Calculated properties

transition-state theory on HSE06-D3(BJ)//r2SCAN+rVV10 with a CCSD(T) cluster correction run on hydroxylated α-cristobalite SiO2(101) (4.9 OH/nm², single silanols), etch step (*O)3SiF + HCl(g) + H2O(g) → (*O)2SiClF + *OH + H2O(g) (HCl breaking the Si-O back bond, with H2O as the proton's relay), in-plane cell area of 1.63 nm² (remark: r2SCAN+rVV10 missed its lab check on barriers; a higher saddle may lie on the way; a proton is already shared or passed in the adsorbed state; the products lie above the transition state; this method's largest rise lies between other states) finished: log10 of the rate constant of crossing the barrier in s⁻¹ (from the adsorbed state, 25 °C) = -18.4, log10 of the rate constant of crossing the barrier in s⁻¹ (from the adsorbed state, 250 °C) = -4.5
optB88-vdW on rev-vdW-DF2 geometries run on bare Ni(111) surface, ordered monolayer of the phosphonic acid C11H25O4P (R-PO(OH)2 → RPO3H* + ½ H2, R = 11-hydroxyundecyl), 1-molecule cell, 4.81 molecules/nm² (remark: not checked against measurements; uncertain by about 0.2 μB) finished: change in the ferromagnetic slab's spin moment on coating = 0.2 μB per molecule
r²SCAN run on tetragonal TiSrO3 in I4/mcm, #140, substitutional Pt impurity at the Ti site, overall spin moment 0 μB when the defect charge is 0, 1 μB when it is -1 (remark: one charge would lose its carrier to a band; depends on the cell's size; may include a distortion of the host itself; such energies were too low in their lab check) finished: vertical photoionization energy (electron release from charge -1) = 0.84 eV, vertical emission energy if radiative (hole capture at charge -1) = 1.46 eV
LAK on r2SCAN geometries run on amorphous indium zinc oxide with an atomic In:Zn ratio of 1:5, O atom (bonded to 1 In and 2 Zn; 2.75 Å from the defect) at an O vacancy holding one H (charge +1; as H on metal; the missing O was bonded to 2 In and 2 Zn; nearest metals Zn at 2.0 Å, In at 2.2 Å, Zn at 2.3 Å, In at 2.4 Å and In at 2.8 Å) (remark: such values missed their lab check; a learned potential made the glass) finished: quadrupole coupling C_Q of ¹⁷O = 3.58 MHz